crystal; symmetry; method; C44 [GPa]; Poisson's ratio (Hill); polycrystalline longitudinal sound velocity [km/s]; polycrystalline shear wave velocity [km/s]; Debye temperature from elastic constants [K]
Ti2WNi; Fm-3m; DFT-HSE06; 80.06; 0.296; 5.617; 3.024; 412.5